Computed values

Crystal, Space group, System, Functional, Result
monoclinic hafnium(IV) oxide, P2_1/c, "C_{O}-Nb_{Hf}, +2 charge state, spin-1/2, at the O site with 3 Hf neighbors at an average distance of 2.08 Å, near-C1 symmetry", PBEsol on HSE06 geometries, spin population summed over all C atoms 0.57 electrons; spin population summed over all Hf atoms 0.04 electrons; spin population summed over all Nb atoms 0.10 electrons; spin population summed over all O atoms 0.29 electrons
monoclinic zirconium(IV) oxide, -, "C_{O}-Ga_{Zr}, +2 charge state, spin-1/2, at the O site with 3 Zr neighbors at an average distance of 2.09 Å, near-C1 symmetry", r2SCAN on HSE06 geometries, spin population summed over all C atoms 0.47 electrons; spin population summed over all Ga atoms 0.03 electrons; spin population summed over all O atoms 0.29 electrons; spin population summed over all Zr atoms 0.20 electrons
4H-carborundum, -, "Cl_{C}-Mg_{Si}, 4H phase, S = 1/2 center at the C h site and Si k site, net charge 0 e, local symmetry close to C1", HSE06, spin population summed over all C atoms 0.28 electrons; spin population summed over all Cl atoms 0.02 electrons; spin population summed over all Mg atoms 0.00 electrons; spin population summed over all Si atoms 0.70 electrons